As4B2GeO13Si (space group P1), gap: HSE06, wavelength: 589, thickness: 500 / r2SCAN meta-GGA / theoretical Kane energy at the minimum direct band gap 0.11 eV
Nb2O9V4 (space group Pbcn) / r2SCAN+U / theoretical Kane energy at the minimum direct band gap 0.03 eV / theoretical absorption onset relative to the band gap 0.02 eV / birefringence value (Δn) at λ = 589 nm 0.071 / real refractive index (589 nm) 2.39